DFT results

| Compound | Symmetry | Functional | net magnetization [μB per atom] |
|---|---|---|---|
| monoclinic cadmium metaborate | C2 | DFT-r2SCAN | 0.00 |